[r2SCAN] FeB-type zirconium monosilicide(010) surface, d_slab = 5.7 Å (remark: doubtful: it includes the strain energy of another functional's geometry): specific surface energy = 1.84 J/m^2
[PBE+D3(BJ)] WSeTe [Pnma, #62]: average volume per atom = 22.4 Å3/atom
[optB86b-vdW] Co-Ag compound CoAg [P-6m2, #187], (11-20) facet, d_slab = 9.3 Å: near-Fermi-level density of states (DOS, window half-width ≈ 0.2 eV) = 1.217 states/eV per atom, spin polarization near EF = -64.39 %, highest spin moment of any atom = 1.735 Bohr magnetons
[PBE] boron nitride (BN) [Cmc21, #36], neutral boron self-interstitial, N-rich chemical potentials, 32 atoms per supercell, biaxial ε∥ = +1% in (11-20) (remark: doubtful: it includes the strain energy of another functional's geometry): E_f = 13.77 eV
[PBE] hafnium germanate (HfGeO4) [I41/a, #88], neutral hafnium vacancy, relative to the pure elements, supercell of 24 atoms: E_f = 15.27 eV
[WC] MgZnO2 [P3m1], neutral Zn vacancy, under -1% of biaxial strain in the (0001) plane, 36-atom cell, from the pure elements (remark: doubtful: it includes the strain energy of another functional's geometry): E_f = 6.19 eV
[WC] Ta6SnPb [Pm-3] (remark: doubtful: it includes the strain energy of another functional's geometry): ΔH_mix relative to Ta3Sn (Pm-3n) and Ta3Pb (Pm-3n) = 0.174 meV per atom
[PBE] lead scandium tantalum oxide (Pb2ScTaO6) [Amm2, #38]: lattice parameter a = 8.184 Å, b = 5.849 Å, unit-cell edge length c = 5.948 Å
[PBE+D3(BJ)] γ-InSe [R3m]: average volume per atom = 29.3 Å3/atom
[RPBE+D3] ordered In0.75Ga0.25Se0.75S0.25 [P3m1, #156], mercury atom occupying a gallium lattice site, 1/4 substitution (remark: doubtful): net spin magnetic moment per cell = 0.054 Bohr magnetons, highest spin moment of any atom = 0.002 Bohr magnetons
[PBE+D3(BJ)] GeSi5N8 [I-4], C substituting for N (next to 1 Ge and 2 Si), 1 in 16: net spin magnetic moment per cell = 1 Bohr magnetons, highest spin moment of any atom = 0.807 Bohr magnetons
[PBE] Ta3NbC3 [Cm]: computed energy band gap = 0.00 eV
[PBEsol] delta-molybdenum mononitride [P63mc, #186], neutral nitrogen vacancy (site 2 of 2), cell size N_atoms = 32: average outward displacement of the defect's nearest neighbors = 0.030 Å, maximum atomic displacement in the host lattice = 0.101 Å
[HSE06@PBE] ordered InSe0.5S0.5 [P-3m1, #164], sheet, 2-layer-thick film: VBM depth below vacuum = 6.42 eV
[r2SCAN] AlIn3O6 [R3] (remark: doubtful: it includes the strain energy of another functional's geometry): ΔEf = -2.18 eV per atom
[PBE0@PBE] PtPdSe2Te2, sheet: computed energy band gap = 2.72 eV
[r2SCAN+rVV10] magnesium manganese tin germanide MgMn6Sn5Ge [P6mm, #183] (remark: doubtful: it includes the strain energy of another functional's geometry): ΔEf = -0.06 eV per atom
[PBE] ordered AlP0.25As0.75(010) surface [Cm, #8], d_slab = 8.0 Å: VBM depth below vacuum = 5.45 eV
[Stillinger-Weber (force field)] HgTe [F-43m], (110) surface, 14.0 Å film: specific surface energy = 0.42 J/m^2
[LDA] Pt-Al compound PtAl [P4/mmm, #123], (110) facet, d_slab = 9.0 Å: near-Fermi-level density of states (DOS, window half-width ≈ 0.2 eV) = 0.321 states/eV per atom
[r2SCAN+rVV10] α-AgGaO2 [R-3m], S substituting for O, 1 in 14 (remark: doubtful: it includes the strain energy of another functional's geometry): substitution energy E_sub = 2.93 eV
[LDA] SnPtS2TeSe [Pm]: near-Fermi-level density of states (DOS, window half-width ≈ 0.4 eV) = 0.265 states/eV per atom
[PBEsol] indium aluminum oxide InAlO3 [C2/m, #12], (100) facet, d_slab = 12.6 Å: mean NN distance = 1.854 Å, separation of the film's two opposite outermost atomic planes = 10.47 Å, min. internuclear distance = 1.759 Å
[r2SCAN+D3(BJ)] ordered MoSe1.25S0.75 [Cm, #8]: lattice parameter a = 26.18 Å, b = 3.251 Å, unit-cell edge length c = 5.623 Å, β angle of the conventional unit cell = 101.8 deg
[SevenNet-l3i5 (machine-learned potential)] In7As6Sb [I-4m2, #119], neutral copper in an interstitial position, relative to the pure elements, supercell of 28 atoms: E_f = 1.02 eV
[PBE+D3] beta-germanium(IV) nitride(0001) surface [P63/m, #176], d_slab = 7.7 Å: E_vac − E_CBM = 5.17 eV
[PBEsol] ordered Ga0.2Al0.8As(100) surface [Imm2, #44], d_slab = 8.1 Å: E_vac − E_CBM = 4.18 eV
[PBE] calcium lanthanum silicide Ca3LaSi8 [P-4m2, #115], neutral calcium vacancy (site 2 of 2), relative to the pure elements, supercell of 24 atoms: E_f = 2.90 eV
[PBEsol] chromium niobium carbide CrNbC2 [R-3m, #166], neutral carbon vacancy, cell size N_atoms = 28: near-Fermi-level density of states (DOS, window half-width ≈ 0.4 eV) = 0.572 states/eV per atom, spin polarization near EF = 32.40 %, net spin magnetic moment per cell = 10.26 Bohr magnetons, highest spin moment of any atom = 1.676 Bohr magnetons
[r2SCAN+rVV10] In3AlN4 [Pm], neutral In vacancy (site 2 of 3), 32-atom cell: computed largest energy gap near the Fermi level = 0.314 eV, computed ε(lowest unoccupied) − ε(highest occupied) = 0.314 eV
[PBEsol] zinc-blende Sn0.5Ge0.5: near-Fermi-level density of states (DOS, window half-width ≈ 0.4 eV) = 0.059 states/eV per atom
[PBEsol] ZnSc2SiO6 [P21/c, #14], neutral zinc vacancy, relative to the pure elements, supercell of 40 atoms: E_f = 4.77 eV